{"compound": "NiAu2(NH3)2(CN)4", "space_group": "C2/c, No. 15", "method": "r2SCAN+rVV10", "vibrational free energy (50 K) [meV/atom]": 164, "vibrational free energy (100 K) [meV/atom]": 162, "vibrational free energy (200 K) [meV/atom]": 151, "vibrational free energy (298 K) [meV/atom]": 134, "vibrational free energy (600 K) [meV/atom]": 53, "vibrational free energy (1000 K) [meV/atom]": -98}
{"compound": "Cr2TiO4", "space_group": "I41/amd", "system": "at 300 K", "method": "r2SCAN+U", "frequency below which heat is carried (50%) [cm-1]": 93, "frequency below which heat is carried (90%) [cm-1]": 248}
{"compound": "In2Te2Se", "space_group": "Cc, No. 9", "method": "r2SCAN+rVV10 and r2SCAN", "largest longitudinal e [C/m²]": 0.31, "largest longitudinal d [pC/N]": 7.6, "largest shear d [pC/N]": 11.4, "size of hydrostatic d [pC/N]": 3.1, "largest longitudinal g [mV m/N]": 77.1, "largest thickness coupling k2 [%]": 1.9}
{"compound": "Mg2ScTaO6", "space_group": "R3", "method": "r2SCAN meta-GGA", "strongest infrared line [cm-1]": 410, "strongest infrared line's intensity [km/mol]": 1703, "total infrared intensity [km/mol]": 10572, "highest polar longitudinal frequency [cm-1]": 799}
{"compound": "InAgGeS4", "space_group": "I-4, No. 82", "system": "holes in the valence band", "method": "HSE06 + spin-orbit coupling", "Seebeck coefficient at 900 K (doping 1e+18 per cm³) [μV/K]": 827, "Seebeck coefficient at 900 K (doping 1e+19 per cm³) [μV/K]": 629, "Seebeck coefficient at 900 K (doping 1e+20 per cm³) [μV/K]": 430, "Seebeck coefficient at 900 K (doping 1e+21 per cm³) [μV/K]": 232}
{"compound": "InAlB2O6", "space_group": "R-3, No. 148", "system": "conduction electrons", "method": "r2SCAN + spin-orbit coupling", "Seebeck coefficient at 300 K (doping 1e+18 per cm³) [μV/K]": -436, "Seebeck coefficient at 300 K (doping 1e+19 per cm³) [μV/K]": -243, "Seebeck coefficient at 300 K (doping 1e+20 per cm³) [μV/K]": -86, "Seebeck coefficient at 300 K (doping 1e+21 per cm³) [μV/K]": -21}
{"compound": "MgGa2Se4", "space_group": "I-4", "system": "electrons", "method": "r2SCAN + spin-orbit coupling", "Seebeck coefficient at 300 K (doping 1e+18 per cm³) [μV/K]": -299, "Seebeck coefficient at 300 K (doping 1e+19 per cm³) [μV/K]": -125, "Seebeck coefficient at 300 K (doping 1e+20 per cm³) [μV/K]": -34}
{"compound": "titanium vanadium oxide (TiVO3)", "space_group": "R3c, No. 161", "system": "calculated at 300 K", "method": "r2SCAN+U", "cubic forces at classical thermal displacements percent of harmonic": 17, "four phonon percent of heat carrying phonons scattering": 3, "tunnelling percent of conductivity": 2}